DFT results

According to HSE06 ΔSCF on r2SCAN+rVV10 geometries, an F atom (bonded to Cl; accepting an H bond from O) of intact adsorbed ClF3 on hydroxylated monoclinic ZrO2(-111) surface (4.5 bridging OH/nm²) (θ = 0.75 nm⁻²) (remark: its lab check passed, but had no case like this; at best metastable, as a reacted form is lower; less sure, as electrons probably drifted into a level that the hole pulls down) has a binding energy Eb of the fluorine 1s level with respect to the vacuum level of the surface without adsorbates (calibrated to one measured line) of 690.04 eV.
According to PBEsol ΔSCF on r2SCAN+rVV10 geometries, an F atom (bonded to C; F-C 1.43 Å; one of 2 alike) of intact adsorbed hexafluorobutadiene on bare, unpassivated (001) surface of the monoclinic polymorph of HfO2 (θ = 0.95 nm⁻²) (remark: its lab check passed, but had no case like this; the surface is metastable, as it has a lower form; at best metastable, as a reacted form is lower; a bond of the surface opens) has a binding energy Eb of the fluorine 1s level with respect to the vacuum level of the surface without adsorbates (calibrated to one measured line) of 691.37 eV.
According to RPBE ΔSCF on r2SCAN+rVV10 geometries, an F atom (in F3S, which has no bond to the surface; bonded to S; F-S 1.58 Å; one of 2 alike) of reacted SF6 (split into F3S (with no bond to the surface) and 3 × F (on Al)) on clean Al(111) surface (θ = 0.91 nm⁻²) (remark: its lab check passed, but had no case like this; other products may be lower; a charge-transfer final state, so the main line may lie higher) has a binding energy of the F 1s photoemission line (zero at the Fermi level, calibrated using one measured line) of 686.39 eV.
According to PBEsol ΔSCF on HSE06 geometries, an added F atom (bonded to 1 Ge at 1.73 Å; 2.5 Å into the amorphous GeO2 from the interface) at a Ge dangling bond (backed by two O and one Ge) with added F (charge 0; 1.7 Å into the amorphous GeO2 from the interface) in a stack of GeO2 on Ge(001) (model 2) (remark: atoms' shifts narrowly missed their lab check; one small model of the interface) has a F 1s BE (vs. Ge VBM, calibrated to one measured peak) of 684.57 eV.